compound & symmetry & theory & remark & calculated energy band gap [eV] & experiment \\
\hline
BaCu$_{4}$O$_{4}$ & #125 & HSE06 & - & 0.00 & - \\
Y$_{7}$Cu$_{2}$Te$_{2}$ & #44 & r²SCAN & - & 0.00 & - \\
aramayoite (Ag$_{3}$BiSb$_{2}$S$_{6}$) & - & HSE06 & - & 1.92 & - \\
SrZrO3 & Pnma & GW (G₀W₀@r2SCAN) & - & 5.90 & - \\
ThRuOsGe$_{2}$ & #119 & HSE06 & - & 0.00 & - \\
N$_{2}$S$_{3}$O & #9 & HSE06 & - & 3.04 & - \\
Sc$_{5}$HfRh$_{4}$ & #123 & r²SCAN & - & 0.00 & - \\
Y2Co2B2C & C2/m & r²SCAN & - & 0.00 & - \\
Ba$_{2}$CuHfS$_{5}$ & #36 & HSE06 & - & 0.00 & - \\
GaIBr & #1 & r2SCAN+rVV10 & - & 2.27 & - \\
CuMn$_{3}$O$_{8}$ & #166 & HSE06 & - & 0.98 & - \\
BaCu6Ge2 & P4/mmm & HSE06 & - & 0.00 & - \\
CsSr$_{4}$(BO$_{3}$)$_{3}$ & #40 & HSE06 & - & 6.34 & - \\
VPtSi & Pnma & r²SCAN & - & 0.09 & - \\
Na$_{4}$Pm$_{3}$YS$_{8}$ & #166 & HSE06 & 4f levels left out & 3.10 & - \\
crawfordite (Na$_{3}$Sr(CO$_{3}$)(PO$_{4}$)) & - & HSE06 & - & 6.26 & - \\
Mg$_{2}$AuZn & #225 & r²SCAN & - & 0.00 & - \\
Na$_{5}$AcBr$_{8}$ & #82 & r2SCAN+rVV10 & - & 4.82 & - \\
AlSiTe3 & P-31m & GW (G₀W₀@r2SCAN) & - & 1.95 & - \\
Cs$_{2}$SiSeS$_{2}$ & #12 & HSE06 & - & 3.76 & - \\
AgV$_{2}$S$_{4}$ & #12 & r²SCAN & - & 0.00 & - \\
MgCuAl4 & Cmcm & r²SCAN & - & 0.00 & - \\
cubic rubidium telluride & - & HSE06 & - & 2.71 & Rb2Te (phase not stated): band gap = 3.3 eV \\
K2LiVF6 & Fm-3m & HSE06 & - & 3.54 & - \\